First-principles data

Crystal & Symmetry & System & Method & Remark & Result \\
\hline
Hf₅Ge₃ & P6₃/mcm, hexagonal & - & DFT-r2SCAN & - & mean linear expansion coefficient α at 1000 K 8.3 ppm/K; mean linear expansion coefficient α at 1300 K 8.3 ppm/K \\
CaPd(BO3)2 & R-3 & - & DFT-r2SCAN & - & B–O nearest-neighbor distance 1.37 Å; Pd–O nearest-neighbor distance 2.00 Å; Ca–O nearest-neighbor distance 2.35 Å \\
Bi₂MgSe₄ & R3̄m, rhombohedral & - & r2SCAN+SOC & The undoped crystal's own electrons and holes change the coefficient by 10 μV/K or more up to 10¹⁸ per cm³ at 600 K and up to 10¹⁹ at 900 K, and the second set's often at heavier doping and lower temperature too. Those values, of which some even have their sign reversed, hang on the gap, and on giving electrons and holes the same relaxation time. r2SCAN usually makes a gap too narrow. HSE06 gives these bands a gap of 0.51 eV & intrinsic electrical conductivity divided by the relaxation time at 300 K 0.00046 ×10¹⁸ per Ω m s; intrinsic electrical conductivity divided by the relaxation time at 600 K 0.052 ×10¹⁸ per Ω m s; intrinsic electrical conductivity divided by the relaxation time at 900 K 0.32 ×10¹⁸ per Ω m s \\
ordered Hg₀.₅Zn₀.₅S & Pmn2₁, orthorhombic & positive charge carriers (holes) & r2SCAN+SOC & The undoped crystal's own electrons and holes change the coefficient by 10 μV/K or more up to 10¹⁸ per cm³ at 900 K, and the second set's often at heavier doping and lower temperature too. Those values hang on the gap, and on giving electrons and holes the same relaxation time. r2SCAN usually makes a gap too narrow. HSE06 gives these bands a gap of 1.48 eV & largest ratio of power factor to scattering time at 600 K with a thermopower of at least 100 μV/K in magnitude 22 ×10¹⁰ W/(m K² s) \\